Computed values

- Nb₂WB₆ (niobium tungsten boride) (No. 166): RPA@r2SCAN (remark: doubtful: the cell and its end members may not have kept one structure) NbB₂–WB₂ mixing energy (P6/mmm endmembers as reference) -1.854 meV atom⁻¹